First-principles data

A Cl–Sc defect pair (Cl_{O}–Sc_{Zr}) in m-zirconium oxide (charge +1, spin 1/2, on the O site with 3 Zr at a mean 2.09 Å, about C1 symmetry, nucleus: Zr with 6 O at 2.03 to 2.28 Å and 1 Cl at 2.54 Å, 4.92 Å from the atom with the most spin) was studied in r2SCAN on HSE06 geometries (remark: this charge is never the stable one; the isotropic part lacks core polarization; in a test radical the isotropic part was over 25% off the all-electron value), where its Zr-91 spin-dipolar hyperfine constant A_dip (A∥ = A_iso + 2A_dip) equals -3.51 MHz.